First-principles data

## hydroxylated α-cristobalite SiO2(101) (single silanols, 4.9 OH/nm²), band of the Si-O stretch of O bonded to In and Si (one mode per cell) at the reacting site after the step O-SiMe3* + InMe3 → O-InMe2* + SiMe4 (earlier: SiMe3(NMe2) binds at O-H and loses NMe2 as HNMe2), 1.6 nm² per periodic cell
r2SCAN+rVV10 results
remark: the product may have lower forms
mean length of the bonds involved in the stretch: 1.594 Å
Cartesian harmonic force constant k coupling the two atoms along their bond: 30.5 eV/Å²